First-principles data

| Formula | Case | Functional | Remark | Result |
|---|---|---|---|---|
| a parallel bilayer of MoS2 in AbA AbA stacking | at +1% biaxial strain, sites lettered from the bottom, anions in capitals | rev-vdW-DF2 | not checked against measurements; sensitive to the choice of valence shells | relative energy with respect to AbA BcB stacking 74.19 meV per unit cell; vertical distance between the nearest atomic planes of adjacent layers 3.629 Å |
| bilayer of H-MoSTe (S-Mo-Te from the bottom) on WSe2 with its upper layer shifted 1/6 of the cell's long diagonal from AbA AbA stacking | sites lettered from the bottom, anions in capitals, strained to a common lattice, AbA BcB is at 1/3 | r2SCAN+rVV10 | not checked against measurements | relative energy with respect to AbA BcB stacking 52.87 meV per unit cell; vertical distance between the nearest atomic planes of adjacent layers 3.497 Å; potential step (top vacuum minus bottom vacuum) 1418.0 mV |
| R-stacked bilayer WSe<sub>2</sub> halfway between the AbA BcB and AbA CaC stackings | at -2% biaxial strain, sites lettered from the bottom, anions in capitals | r2SCAN+rVV10 | not checked against measurements | relative energy with respect to AbA BcB stacking 13.20 meV per unit cell; vertical distance between the nearest atomic planes of adjacent layers 3.419 Å |
| parallel bilayer of H-MoTe2 midway between AbA BcB and AbA CaC stacking | at +4% biaxial strain, sites lettered from the bottom, anions in capitals | optB86b-vdW | not checked against measurements; sensitive to the choice of valence shells | relative energy with respect to AbA BcB stacking 27.43 meV per unit cell; vertical distance between the nearest atomic planes of adjacent layers 3.498 Å |
| a bilayer of WSSe (Se-W-S from the bottom) on WSSe (S-W-Se from the bottom) in AbA AbA stacking | sites lettered from the bottom, anions in capitals | LDA | not checked against measurements | relative energy with respect to AbA BcB stacking 60.72 meV per unit cell; vertical distance between the nearest atomic planes of adjacent layers 3.829 Å |
| bilayer of WSSe (S-W-Se from the bottom) on MoSSe (Se-Mo-S from the bottom) in AbA AbA stacking | sites lettered from the bottom, anions in capitals, strained to a common lattice | HSE06-D3(BJ) on r2SCAN+rVV10 geometries | not checked against measurements; sensitive to the layer spacing, which this method didn't relax | relative energy with respect to AbA BcB stacking 128.77 meV per unit cell |
| a bilayer of H-MoSTe (S-Mo-Te from the bottom) on MoSe2 with its upper layer shifted 5/6 of the cell's long diagonal from AbA AbA stacking | sites lettered from the bottom, anions in capitals, strained to a common lattice, AbA BcB is at 1/3 | r2SCAN+rVV10 | not checked against measurements | relative energy with respect to AbA BcB stacking 54.17 meV per unit cell; vertical distance between the nearest atomic planes of adjacent layers 3.498 Å; potential step (top vacuum minus bottom vacuum) 1458.1 mV |
| R-stacked bilayer WS<sub>2</sub> halfway between the AbA BcB and AbA CaC stackings | at +1% biaxial strain, sites lettered from the bottom, anions in capitals | HSE06-D3(BJ) on r2SCAN+rVV10 geometries | not checked against measurements; sensitive to the layer spacing, which this method didn't relax | relative energy with respect to AbA BcB stacking 25.94 meV per unit cell |
| bilayer of WSSe (Se-W-S from the bottom) on WSe2 midway between AbA BcB and AbA CaC stacking | sites lettered from the bottom, anions in capitals, strained to a common lattice | r2SCAN+rVV10 | not checked against measurements | relative energy with respect to AbA BcB stacking 13.50 meV per unit cell; vertical distance between the nearest atomic planes of adjacent layers 3.409 Å; potential step (top vacuum minus bottom vacuum) -701.3 mV |
| a bilayer of WSSe (Se-W-S from the bottom) on MoSe2 with its upper layer shifted 7/12 of the cell's long diagonal from AbA AbA stacking | sites lettered from the bottom, anions in capitals, strained to a common lattice, AbA BcB is at 1/3 | r2SCAN+rVV10 | not checked against measurements | relative energy with respect to AbA BcB stacking 6.79 meV per unit cell; vertical distance between the nearest atomic planes of adjacent layers 3.352 Å; potential step (top vacuum minus bottom vacuum) -646.1 mV |
| parallel bilayer of MoSe2 on WSe2 midway between AbA BcB and AbA CaC stacking | sites lettered from the bottom, anions in capitals, strained to a common lattice | rev-vdW-DF2 in Quantum ESPRESSO on VASP's geometries | not checked against measurements; sensitive to the choice of valence shells | relative energy with respect to AbA BcB stacking 14.58 meV per unit cell |
| bilayer of MoSSe (S-Mo-Se from the bottom) on MoSe2 midway between AbA BcB and AbA CaC stacking | sites lettered from the bottom, anions in capitals, strained to a common lattice | RPA@PBEsol on r2SCAN+rVV10 geometries | not checked against measurements; sensitive to the layer spacing, which this method didn't relax | relative energy with respect to AbA BcB stacking 18.65 meV per unit cell |